Computed values

* the sublimation Ga2(NHtBu)2H4(s) → Ga2(NHtBu)2H4(g), molecular crystal, space group Pccn, 4 formula units per primitive cell: r²SCAN-D4//rev-vdW-DF2 (remark: the same calculation in rev-vdW-DF2 missed its lab check on differences between like compounds) static sublimation energy (no vibrations) 88.5 kJ/mol, sublimation enthalpy at 298 K (estimated as the static energy minus 2RT) 83.5 kJ/mol, D4 dispersion part of the static sublimation energy 55.0 kJ/mol
* gas-phase reaction GeH3(NMe2) → GeH2(NMe2) + H: a collision-limit estimate on CCSD(T)//PBE0-D3(BJ) (remark: not checked against measurements) log10 of an upper bound on the high-pressure rate constant in s⁻¹ (200 °C) -20.5, log10 of an upper bound on the high-pressure rate constant in s⁻¹ (300 °C) -14.0, log10 of an upper bound on the high-pressure rate constant in s⁻¹ (400 °C) -9.4
* asymmetric 61.9° grain boundary (1 -5 5)/(-7 -1 1) (Σ17) in bcc Nb: PBEsol + Landauer transport (remark: the same calculation in r2SCAN missed its lab check; may depend on the cell's size; may not be converged) specific resistance 0.652 fΩ m², mean electron reflection probability (incident from the (1 -5 5) grain) 54.7 %, mean electron reflection probability (incident from the (-7 -1 1) grain) 56.3 %, Landauer conductance per area 0.8513 ×10¹⁵ S/m²
* Ge(100)-(2×1), with one OH and one H on each dimer, and every OH on the same side of the row, Cl atom (in ClMoO2; bonded to Mo) of the adsorbed product of the step O-H* + MoO2Cl2 → O-MoO2Cl* + HCl, coverage 0.78 per nm²: PBEsol ΔSCF on r²SCAN+rVV10 geometries (remark: its lab check passed, but had no case like this; the product may have lower forms; less sure, as electrons probably drifted into a level that the hole pulls down) core-level Cl 2p3/2 binding energy (from the vacuum level of the adsorbate-free surface, calibrated to one measured line) 203.77 eV
* a-InGaZnO4 obtained at a quenching rate of 270 K ps⁻¹, O atom (bonded to 2 In and 1 Ga; 2.64 Å from the defect) at an O vacancy (charge 0; the missing O was bonded to 2 In, 1 Ga and 1 Zn; nearest metals Ga at 1.6 Å, In at 1.9 Å, Zn at 2.0 Å, In at 2.3 Å and In at 3.6 Å): LAK on r²SCAN geometries (remark: such values missed their lab check; a learned potential made the glass) quadrupole coupling C_Q of ¹⁷O 5.86 MHz
* CH2C(O)O adsorbed on Ru(10-11): rev-vdW-DF2 net Bader charge on the adsorbate -0.93 e, work function change on adsorption (one adsorbate per 0.93 nm²) -0.10 eV, highest harmonic wavenumber of the adsorbate 3063 cm-1
* NaMo6Se8 (#148), relaxed using the r2SCAN functional: r²SCAN + spin-orbit coupling ballistic conductance per area (across the (0001) plane) 0.128 ×10¹⁵ S/m², ballistic conductance per area (across the (10-10) plane) 0.169 ×10¹⁵ S/m², ballistic conductance per area (across the (11-20) plane) 0.163 ×10¹⁵ S/m², ballistic conductance per area (across the (10-11) plane) 0.146 ×10¹⁵ S/m²
* Ru_i in amorphous Al2SiO5, q = +1, cell-to-cell mean: DFT (r2SCAN) (remark: not checked against measurements; a learned potential made the glass) barrier to migrate 10 Å from its lowest site 1.96 eV
* monoclinic HfO2 (P21/c), In on Hf's site, charge -1: DFT (r2SCAN) (remark: such values missed their lab check) initial-state O 1s binding-energy shift from the perfect crystal (one atom 2.4 Å from the defect's centre) -0.49 eV, initial-state O 1s binding-energy shift from the perfect crystal (one atom 3.6 Å from the defect's centre) -0.21 eV
* interstitial O in a stack of orthorhombic Hf0.5Zr0.5O2 between TiN(111) electrodes, 1.4 Å from the electrode's outer plane at interface 1, 6.3×10¹³ per cm²: DFT (r2SCAN) (remark: one site in one model; not checked against measurements) formation energy at the electrode's Fermi level (against O2 molecules) -5.84 eV
* clean molybdenum (110) surface, dicarbonyl(methylcyclopentadienyl)(nitrosyl)molybdenum adsorbed on a full inhibitor layer of acetic acid (bound by AcOH → C2H3O* + O* + ½ H2; 3.9 per nm²), less one molecule per cell,, supercell area of 1.54 nm²: r²SCAN+rVV10 shortest distance from the molecule's N to the surface's Mo 2.11 Å, shortest distance from the molecule's O to the surface's Mo 2.06 Å, height of the precursor's Mo above the undisturbed layer's top heavy atom -0.2 Å, net Bader charge of the adsorbed molecule -1.05 e
* isolated system of one neutral argon atom and one neutral lead atom, lowest-lying state found, measured from the free-atom dissociation limit: scalar-relativistic ωB97M-V (remark: not checked against measurements) interaction energy (0.3 Å apart) 8550.6 eV, interaction energy (0.35 Å apart) 5775.3 eV, interaction energy (0.4 Å apart) 4012.4 eV, interaction energy (0.45 Å apart) 2857.8 eV, interaction energy (0.5 Å apart) 2090.3 eV, interaction energy (0.6 Å apart) 1198.2 eV
* the gas-phase dissociation Mo(EtCp)(NO) → Mo(NO) + EtCp: ωB97M-V//ωB97X-D3(BJ) (remark: not checked against measurements; a ground state's spin is unsure; spin-contaminated) bond dissociation energy at 0 K 3.64 eV
* an extra La atom in amorphous WN, relaxed from the largest voids, mean over sites: PBEsol on r²SCAN geometries (remark: not checked against measurements; a learned potential made the glass) solution energy (against bulk La) -1.81 eV
* interface-adjacent H interstitial at the coherent Al0.25Ga0.75As/GaAs(001) heterointerface, 5.6 Å into the Al0.25Ga0.75As from interface 1, bonded to 1 As + 1 Ga at charge +1, bonded to 1 Al at charge -1: hybrid DFT (HSE06) (remark: one site in one model; a metastable level; this method missed its lab check) transition level above valence band of GaAs (+1/0) 1.19 eV, transition level below conduction band of GaAs (+1/0) 0.06 eV, transition level above valence band of Al0.25Ga0.75As (+1/0) 1.32 eV, transition level below conduction band of Al0.25Ga0.75As (+1/0) 0.25 eV, transition level above valence band of GaAs (0/-1) 0.17 eV, transition level below conduction band of GaAs (0/-1) 1.08 eV
* shorted thin-film capacitor of wurtzite-structured AlN(0001) with Hf-terminated HfN(111) as top and bottom electrodes, 8 cation layers, rock-salt HfN strained to match the film, abrupt interfaces, single domain, layers numbered along the polarization direction: r²SCAN+rVV10 (remark: not checked against measurements) mean cation Bader charge in cation plane 7 2.40 e, mean cation Bader charge in cation plane 8 1.54 e
* regular Al-O bond near the interface of Al2O3 on GaN(0001), 1.6 Å into the amorphous Al2O3 from interface 1, the Ga face, (0001), of GaN against Al2O3, total charge 0, reaction: among the atoms of Al-O + HF, a step that breaks O-Al, Al-O and O-Al and forms Ga-O, O-Al, O-Al, O-Al, Al-O and Al-F: RPBE (remark: one path at one site in one model; not checked against measurements) energy of the initial state relative to the neutral site alone and HF in the gas 1.30 eV, energy of the final state relative to the neutral site alone and HF in the gas 1.15 eV
* bimolecular gas-phase exchange IrCl(CO)3 + AlH3 → IrH(CO)3 + AlH2Cl: collision theory for hard spheres 5 Å across (remark: not checked against measurements; no saddle was found, and the real rate may be far lower; one step's saddle wasn't found in DFT; the pair may be trapped as a complex) log10 of an upper bound on the rate constant in cm³ molecule⁻¹ s⁻¹ (100 °C, high-pressure limit) -9.4, log10 of an upper bound on the rate constant in cm³ molecule⁻¹ s⁻¹ (200 °C, high-pressure limit) -9.3, log10 of an upper bound on the rate constant in cm³ molecule⁻¹ s⁻¹ (300 °C, high-pressure limit) -9.3, log10 of an upper bound on the rate constant in cm³ molecule⁻¹ s⁻¹ (400 °C, high-pressure limit) -9.2
* gaseous AsF, name: arsenic monofluoride: binary-encounter-Bethe (BEB) theory on Hartree-Fock orbitals with an ωB97M-V threshold (remark: not checked against measurements) total electron-impact ionization cross section at 70 eV 4.58 Å², total electron-impact ionization cross section at 100 eV 4.45 Å², total electron-impact ionization cross section at 200 eV 3.58 Å², total electron-impact ionization cross section at 500 eV 2.14 Å², total electron-impact ionization cross section at 1000 eV 1.31 Å²
* CoSi (cobalt monosilicide) (#198), (201) surface, outer planes as cut: Si/Si/Si/Co at depths of 0.0/0.4/0.6/0.8 Å: RPBE//rev-vdW-DF2 (remark: not checked against measurements) work function 4.6 eV [experiment: CoSi (P213): work function = 4.87 eV (polycrystal)]
* gaseous c-C2H4O, name: ethylene oxide: ωB97M-V//ωB97X-D3(BJ) (remark: the ion is at best metastable) O 2p share of the extra electron's orbital in the rearranged anion 75 %, C 2p share of the extra electron's orbital in the rearranged anion 20 %, root-mean-square radius of the extra electron's orbital in the rearranged anion 1.5 Å
* clean copper (111) surface, reaction RuO4 → RuO3* + O* at a full inhibitor layer of benzotriazole (bound by benzotriazole → C6H4N3* + ½ H2; 4.7 per nm²), less one molecule per cell,, supercell area of 1.48 nm²: rev-vdW-DF2//r²SCAN+rVV10 (remark: not checked against measurements; from a constrained structure, not a true saddle; its electronic state is in doubt; the inhibitors move aside, over an unknown barrier; the top may be a constrained point on the way into the layer) transition-state energy (relative to the separated reactants) -0.24 eV, shift of the transition-state energy by the inhibitor (inhibited less uninhibited surface, each at its best site) 1.55 eV
* an isolated pair of neutral Li and Si atoms, lowest electronic state found, spin-unrestricted: scalar-relativistic r²SCAN net number of unpaired spins (0.25 Å apart) 1, net number of unpaired spins (0.3 Å apart) 1, net number of unpaired spins (0.35 Å apart) 1, net number of unpaired spins (0.4 Å apart) 1, net number of unpaired spins (0.45 Å apart) 1, net number of unpaired spins (0.5 Å apart) 1
* the gas-phase reaction ScCl3(thf) → ScCl3 + THF, thf: tetrahydrofuran: PBE0-D3(BJ) Sc-O distance to the leaving ligand in the reactant 2.106 Å, total Wiberg-Mayer bond order to the leaving ligand 0.39, relaxed force constant of the bond that breaks 132 N/m, Bader charge on the leaving ligand in the reactant 0.09 e, electronic dissociation energy to unrelaxed fragments 175 kJ/mol
* amorphous InGaZnO_x (In/Ga/Zn molar ratio 1/1/4), Zn atom (bonded to 4 O at 1.90 to 2.06 Å), melt-quench model no. 3, without defects: r²SCAN with semicore states (remark: such values missed their lab check; a learned potential made the glass; the sign means little, as η is near 1) quadrupole coupling C_Q of ⁶⁷Zn -14.5 MHz
* amorphous In-Ga-Zn oxide (In:Ga:Zn = 1:4:1), O atom (bonded to 2 In and 2 Ga; 3.34 Å from the defect) at interstitial H (charge +1; as a hydroxyl; nearest metals Ga at 2.5 Å, Ga at 2.5 Å, Ga at 2.7 Å, Ga at 2.7 Å and Ga at 2.8 Å): DFT (r2SCAN) (remark: such values missed their lab check; a learned potential made the glass; the sign means little, as η is near 1) quadrupole coupling C_Q of ¹⁷O 2.00 MHz, field-gradient asymmetry η 0.90
* dehydrated amorphous SiO2 with 1.4 free OH groups per nm² and strained, exposed Si atoms, HfCl4 adsorbed on a full inhibitor layer of butanethiol (bound by BuSH → C4H9S* + H*; 0.7 per nm²), supercell area of 1.45 nm²: transition-state theory on r²SCAN+rVV10 (remark: not checked against measurements; one patch of a glass that a learned potential made; the slab has a lower form; with estimated vibrations) Arrhenius activation energy of molecular desorption (250 °C) 1.06 eV, log10 of the prefactor of molecular desorption in s⁻¹ (250 °C) 17.7, log10 of the rate constant of molecular desorption in s⁻¹ (150 °C) 5.1, log10 of the rate constant of molecular desorption in s⁻¹ (250 °C) 7.5, log10 of the rate constant of molecular desorption in s⁻¹ (350 °C) 9.1
* SiGe (F-43m) with Sb on 3.7% of the Ge sites (8.7×10²⁰ cm⁻³), ordered alloy, periodic array of neutral dopants, at the undoped r2SCAN lattice, no spin-orbit coupling: TASK on r²SCAN geometries (remark: not checked against measurements) band velocity relative to the undoped band's (corrected for the array's band folding, at the Fermi surface) 1, spectral weight kept by the unfolded band (at the Fermi surface) 98 %, share of the band on Sb (at the Fermi surface) 5.0 %, share of the band on the replaced atom before doping (at the Fermi surface) 2.0 %
* α-aluminum oxide (#167), As_Al, defect charge +2, conc. 1E20 cm-3, temp. 300 K, relaxation-time approx., w/o free-carrier scattering: HSE06 (partly with r²SCAN force constants) + T-matrix and Boltzmann transport (remark: the same calculation in r2SCAN missed its lab check on dopants that give free carriers; the defect's scattering is probably a little low) phonon frequency (below which 50% of the heat is carried) 4.2 THz, phonon mean free path (below which 50% of the heat is carried) 56 nm
* wurtzite ZnO (P63mc), Si on Zn's site next to a vacancy of Zn, charge +2, spin 1, about Cs symmetry, nucleus: Zn with 4 O at 1.93 to 2.01 Å, 2.01 Å from the atom with the most spin, mean of 2 alike: hybrid DFT (HSE06) (remark: the isotropic part lacks core polarization) isotropic ⁶⁷Zn hyperfine coupling a -8.77 MHz, axial ⁶⁷Zn hyperfine coupling b (A∥ = a + 2b) 1.06 MHz
* CaPtSi (#62), r²SCAN geometry, b < a < c setting: DFT (PBEsol) mean Fermi velocity 5.39 ×10⁵ m/s
* wurtzite-type AlN with gallium substituted on 16.7% and yttrium on 16.7% of the cation sites, fully relaxed Al32Ga8Y8N48 supercell, one special quasi-random structure: DFT-LDA (remark: not checked against measurements) lattice constant a 3.215 Å, lattice constant c 5.071 Å